[r²SCAN molecular dynamics] Si(111), with one H on each top Si atom, then modified (added HCl: 5.2 per nm²), recoil ejection of H from the surface, kick along the outward normal to the H atom, which has 1 H-Si bond to the surface and lies 2.27 Å below the highest atom, 1.15 nm² cell at 0 K, one trajectory after a recoil of 4.203 eV: rise of the H (at 39.58 fs) = 3.55 Å, rise of the H (at 48.86 fs) = 4.06 Å